Calculated properties

Task: estimate the LDA result for SnCuAg₂ (No. 225) (remark: without LO-TO splitting).
Answer: highest phonon wavenumber at q = 0 (without LO–TO splitting) 153 cm-1

Task: estimate the PET-OMat-S (machine-learned potential) result for SnBa₅S₆ (No. 12) (remark: without LO-TO splitting).
Answer: highest phonon wavenumber at q = 0 (without LO–TO splitting) 225 cm-1

Q: What does LDA give for Ga4Al2P3As3 (Pm) (+3.6% uniaxial strain along [100], other dimensions held) (remark: doubtful)?
A: The effective mass of electrons is 0.07 m_0.

Q: What does LDA give for K2CuAuC4 (P4/mmm)?
A: The calculated minimum direct energy gap is 1.810 eV.

Task: estimate the r2SCAN+D3(BJ) result for ScSe3 (Cmcm) (+1.2% uniaxial strain along [010]).
Answer: unit cell dimension a 3.783 Å, length of lattice vector b 23.67 Å, unit-cell edge length c 3.783 Å, density 5.527 g/cc, average nearest-neighbour interatomic distance 2.736 Å and minimum first-shell coordination distance d_min of Sc 2.797 Å

Task: estimate the PBEsol result for Co₃Fe₂Mn₅ (No. 123) (ε_biax = +1% in the (100) plane).
Answer: spin polarisation near the Fermi level 78.76 %, maximum local spin moment 2.657 μ_B, E_strain 1.985 meV atom⁻¹ and average in-plane normal stress (+ tensile, − compressive) 2.851 GPa

Task: estimate the HSE03 result for SnPd₂ (No. 194).
Answer: calculated energy band gap 0.0 eV
As measured, SnPd2 (C37, Pnma) has a band gap of 0 eV (a metal, no gap).

Task: estimate the PBEsol result for ordered Hf₀.₅Ti₀.₅Nb₀.₅Ta₀.₅C₂ (No. 2) (ε_biax = -2.4% in the (100) plane).
Answer: average DOS within approximately ±0.4 eV of the Fermi level 0.283 states/eV per atom, E_strain 25.25 meV atom⁻¹ and average in-plane normal stress (+ tensile, − compressive) -15.95 GPa